DFT results

| crystal | space group | system | functional | remark | net spin magnetisation per cell [μ_B] | highest spin magnetic moment among all atomic sites [μ_B] |
|---|---|---|---|---|---|---|
| Ga2SeS | P-6m2 | neutral selenium-on-gallium antisite (next to 1 Ga and 3 S), 32-atom cell | PBE+D3(BJ) | - | 0.999 | 0.254 |
| Ga3Al2As4Sb | Cm | neutral missing aluminum atom (next to 4 As), 30-atom cell | r²SCAN | doubtful: the moment doesn't fit the electron count, so bands are partly filled on this k-mesh | 0.556 | 0.119 |